Simulation summary

Formula; Space group; Case; Theory; Volume per atom [Å³ per atom]
rhombohedral ordered Mg0.2Hg0.8S0.8Se0.2; R3m, #160; (0001) biaxial strain, ε = -0.8%; CHGNet 0.3.0 (machine-learned potential); 26.9
monoclinic FeCo4Pd; P2/m, #10; -; DFT (PBEsol); 11.4